Compound  Symmetry  Case  Functional  Result
Y4SnWS2  P2/m  -  r2SCAN meta-GGA  formation energy per atom -1.0 eV per atom
YNi4B  P6/mmm  +0.5% biaxial strain in the (0001) plane  SCAN  density of states N(E) averaged over approximately E_F ± 0.4 eV 0.581 states/eV per atom